{"compound": "dissociation of adsorbed RhI into adsorbed Rh and I on Rh(111)", "method": "optB88-vdW//rev-vdW-DF2", "remark": "the same calculation in rev-vdW-DF2 missed its lab check", "activation barrier from the adsorbed reactant [eV]": 0.16}
{"compound": "H atom transfer from adsorbed SiHCl to the Si-terminated NbSi2(10-12) surface, leaving SiCl*", "method": "RPBE//rev-vdW-DF2", "activation barrier from the adsorbed reactant [eV]": 0.14}
{"compound": "the reaction Ni(acac)* → Ni(CH3C(O)CHC(CH2)O)* + H* on Ni/Si-terminated NiSi(111)", "system": "acac: acetylacetonate", "method": "rev-vdW-DF2", "remark": "this method missed its lab check; the barrier may be far too high, as the path may not begin at the reactant's lowest pose", "activation barrier from the adsorbed reactant [eV]": 1.19}
{"compound": "NH3(ads) → NH2(ads) + H(ads) on Mo(110) at a PhEt precoverage of 1.1 nm⁻²", "system": "1.75 nm² cell, PhEt: ethylbenzene", "method": "rev-vdW-DF2", "remark": "this method missed its lab check on clean surfaces' barriers", "activation barrier from the adsorbed reactant [eV]": 0.76, "reverse activation barrier from the separately adsorbed products [eV]": 1.64}
{"compound": "loss of one H atom from adsorbed CHCCHCO to the Ru(10-11) surface, leaving CCCHCO* and H*", "method": "rev-vdW-DF2", "remark": "this method missed its lab check", "activation barrier from the adsorbed reactant [eV]": 0.96, "energy of the transition state relative to the gas-phase reactant [eV]": -4.28}
{"compound": "reaction cyclo[CH2CH2CH2CHCHCH]* → chd* + H* on Ru/Si-terminated CsCl-type RuSi(110)", "system": "chd: 1,3-cyclohexadiene", "method": "rev-vdW-DF2", "remark": "this method missed its lab check", "activation barrier from the adsorbed reactant [eV]": 0.73}
{"compound": "AlH(CH3)F* → AlHF* + CH3* on Al-terminated γ-TiAl(110)", "method": "r2SCAN+rVV10//rev-vdW-DF2", "remark": "the same calculation in rev-vdW-DF2 missed its lab check; the slab's lower magnetic state isn't used", "activation barrier from the adsorbed reactant [eV]": 0.87, "energy of the transition state relative to the gas-phase reactant [eV]": -1.27}
{"compound": "the reaction CH3O* → CH3* + O* on Ir(111)", "method": "r2SCAN+rVV10//rev-vdW-DF2", "remark": "the same calculation in rev-vdW-DF2 missed its lab check", "activation barrier from the adsorbed reactant [eV]": 1.48}
{"compound": "H atom transfer from adsorbed CH3N(CH3)CH2CHN(CH2)CH3 to the Si-terminated NiSi2(111) surface, leaving CH3N(CH3)CH2CHN(CH2)CH2*", "method": "RPBE//rev-vdW-DF2", "remark": "the barrier may be too low, as DFT didn't follow the whole path", "activation barrier from the adsorbed reactant [eV]": 0.64}
{"compound": "decomposition of adsorbed Al(Me-amd)(CH3)2 to surface-bound Al(Me-amd)(CH3) and CH3 fragments over Al/Sc-terminated Al3Sc(111)", "system": "Me-amd: N,N'-dimethylacetamidinate", "method": "r2SCAN+rVV10//rev-vdW-DF2", "remark": "the same calculation in rev-vdW-DF2 missed its lab check", "activation barrier from the adsorbed reactant [eV]": 0.57, "energy of the transition state relative to the gas-phase reactant [eV]": -0.81}
{"compound": "surface reaction SiH2F2_ads → SiHF2_ads + H_ads on CoSi(100), Co/Si termination", "method": "optB88-vdW//rev-vdW-DF2", "remark": "the same calculation in rev-vdW-DF2 missed its lab check; it probably has a faster way to split", "activation barrier from the adsorbed reactant [eV]": 0.35, "energy of the transition state relative to the gas-phase reactant [eV]": -0.81}
{"compound": "the reaction Ta(CH3)2NCl2* → Ta(CH3)2Cl2* + N* on N-terminated ε-TaN(10-11)", "method": "RPBE//rev-vdW-DF2", "remark": "a lower path, on which other bonds change too, may exist; the barrier may be too low, as DFT didn't follow the whole path", "activation barrier from the adsorbed reactant [eV]": 1.63}
{"compound": "CH2CH* → CH2* + CH* on Al/Co-terminated CoAl(110)", "method": "r2SCAN+rVV10//rev-vdW-DF2", "remark": "the same calculation in rev-vdW-DF2 missed its lab check; the slab's lower magnetic state isn't used", "activation barrier from the adsorbed reactant [eV]": 1.30}
{"compound": "loss of one H atom from adsorbed CH3OH to the surface, forming CH3O* and H*, on Si-terminated WSi2(112) in the tetragonal phase", "method": "optB88-vdW//rev-vdW-DF2", "remark": "the same calculation in rev-vdW-DF2 missed its lab check", "activation barrier from the adsorbed reactant [eV]": 0.42, "energy of the transition state relative to the gas-phase reactant [eV]": -0.30}
{"compound": "cleavage of adsorbed SiHI3 into adsorbed SiI3 and one H adatom on the Si-terminated (021) face of TiSi2 in the C49 structure (lattice constants ordered a < c < b)", "method": "r2SCAN+rVV10//rev-vdW-DF2", "remark": "the same calculation in rev-vdW-DF2 missed its lab check", "activation barrier from the adsorbed reactant [eV]": 0.06, "energy of the transition state relative to the gas-phase reactant [eV]": -0.49}
{"compound": "the reaction SiFI* → SiI* + F* on Si-terminated hexagonal MoSi2(10-11)", "method": "optB88-vdW//rev-vdW-DF2", "remark": "the same calculation in rev-vdW-DF2 missed its lab check; the surface itself rearranges", "activation barrier from the adsorbed reactant [eV]": 0.57}
{"compound": "CH2CNCH2* decomposition to CH2CN* + CH2* on an Si-terminated IrSi(011) slab with axes labelled so that b < a < c", "method": "optB88-vdW//rev-vdW-DF2", "remark": "the same calculation in rev-vdW-DF2 missed its lab check", "activation barrier from the adsorbed reactant [eV]": 0.77}
{"compound": "Zn(C2H5)* → Zn* + C2H5* on Ni(111)", "method": "rev-vdW-DF2", "remark": "this method missed its lab check", "activation barrier from the adsorbed reactant [eV]": 0.73}
{"compound": "reaction Ni(acac)2* → Ni(acac)* + acac* on Al/Ni-terminated NiAl(110) precovered with 1.8 acac per nm²", "system": "1.64 nm² cell, acac: acetylacetonate", "method": "rev-vdW-DF2", "remark": "this method missed its lab check on clean surfaces' barriers; DFT didn't follow the whole path", "activation barrier from the adsorbed reactant [eV]": 0.47, "energy of the transition state relative to the gas-phase reactant [eV]": -1.14}
{"compound": "the reaction SiI(CH3)3* → Si(CH3)3* + I* on Cu(111)", "method": "optB88-vdW//rev-vdW-DF2", "remark": "the same calculation in rev-vdW-DF2 missed its lab check", "activation barrier from the adsorbed reactant [eV]": 0.74, "energy of the transition state relative to the gas-phase reactant [eV]": -0.03}
{"compound": "SiO(ads) → O(ads) + Si(ads) on PtSi(011) (Si termination, cell axes b < a < c)", "method": "RPBE//rev-vdW-DF2", "activation barrier from the adsorbed reactant [eV]": 1.00, "energy of the transition state relative to the gas-phase reactant [eV]": -1.00}
{"compound": "the reaction HMe-amd* → Me-amd* + H* on Al/Rh-terminated RhAl(110)", "system": "HMe-amd: N,N'-dimethylacetamidine, Me-amd: N,N'-dimethylacetamidinate", "method": "r2SCAN+rVV10//rev-vdW-DF2", "remark": "the same calculation in rev-vdW-DF2 missed its lab check", "activation barrier from the adsorbed reactant [eV]": 0.46, "energy of the transition state relative to the gas-phase reactant [eV]": -1.10}
{"compound": "elementary step Al(N(CH3)2)Cl2* → N(CH3)2* + AlCl2* on Al3Ti(110) with Al termination", "method": "RPBE//rev-vdW-DF2", "activation barrier from the adsorbed reactant [eV]": 0.85, "energy of the transition state relative to the gas-phase reactant [eV]": -0.44}
{"compound": "decomposition COOH* → CO2* + H* over MnP-structured RhSi (011), Si termination, axes b < a < c", "method": "RPBE//rev-vdW-DF2", "activation barrier from the adsorbed reactant [eV]": 0.81}
{"compound": "cleavage of one H atom from adsorbed CHOH to form COH* and H* on the Sc/Si termination of ScSi(010) (axes chosen so that c < a < b)", "method": "r2SCAN+rVV10//rev-vdW-DF2", "remark": "the same calculation in rev-vdW-DF2 missed its lab check", "activation barrier from the adsorbed reactant [eV]": 1.04}
{"compound": "ligand dissociation step Al(N(CH3)2)(CH3O)_ads → Al(N(CH3)2)_ads + CH3O_ads on the Al-terminated Al3Ta(110) slab", "method": "RPBE//rev-vdW-DF2", "activation barrier from the adsorbed reactant [eV]": 0.69}
{"compound": "fragmentation SiCl3N(CH3)2(a) → N(CH3)2(a) + SiCl3(a) on (210)-oriented TiSi with silicon termination (axis convention b < c < a)", "method": "optB88-vdW//rev-vdW-DF2", "remark": "the same calculation in rev-vdW-DF2 missed its lab check; only an estimate, as no saddle converged", "activation barrier from the adsorbed reactant [eV]": 0.98, "energy of the transition state relative to the gas-phase reactant [eV]": -0.03}
{"compound": "elementary step Mo(NH)Cl2* → MoNCl2* + H* on β-Mo2N(001) (Mo/N termination)", "method": "optB88-vdW//rev-vdW-DF2", "remark": "the same calculation in rev-vdW-DF2 missed its lab check; the barrier may be too low, as DFT didn't follow the whole path", "activation barrier from the adsorbed reactant [eV]": 0.94}
{"compound": "the reaction CH2CNH* → CH2CN* + H* on Si-terminated CoSi2(111)", "method": "r2SCAN+rVV10//rev-vdW-DF2", "remark": "the same calculation in rev-vdW-DF2 missed its lab check", "activation barrier from the adsorbed reactant [eV]": 1.68, "energy of the transition state relative to the gas-phase reactant [eV]": -0.90}
{"compound": "reaction Ti(CH3CH(CH3)O)2(NH3)* → Ti(CH3CH(CH3)O)2* + NH3* on N/Ti-terminated TiN(100)", "method": "r2SCAN+rVV10//rev-vdW-DF2", "remark": "the same calculation in rev-vdW-DF2 missed its lab check", "activation barrier from the adsorbed reactant [eV]": 0.41}
{"compound": "reaction Ru(tmm)* → Ru(CH2C(CH)CH2)* + H* on Al-terminated RuAl(100) precovered with 1.9 tmm per nm²", "system": "1.07 nm² cell, tmm: trimethylenemethane", "method": "RPBE//rev-vdW-DF2", "remark": "the barrier may be too low, as DFT didn't follow the whole path", "activation barrier from the adsorbed reactant [eV]": 1.86, "energy of the transition state less that on the clean surface, both relative to the gas [eV]": 0.29}
{"compound": "reaction Hf(HN(CH3)2)(N(CH3)2)(NH)* → Hf(N(CH3)2)(NH)* + HN(CH3)2* on Hf/N-terminated HfN(100)", "method": "optB88-vdW//rev-vdW-DF2", "remark": "the same calculation in rev-vdW-DF2 missed its lab check; the program warned about an electronic state", "activation barrier from the adsorbed reactant [eV]": 0.77}